DFT results

Formula  Symmetry  Method  Hf 5d orbital occupancy per atom  Hafnium 5d band centre (filled states only, Fermi level at zero) [eV]  Ni 3d orbital occupancy per atom  Nickel 3d band centre (filled states only, Fermi level at zero) [eV]
HfNi5  P6/mmm  DFT (r2SCAN)  3.0  -3.00  8.8  -2.23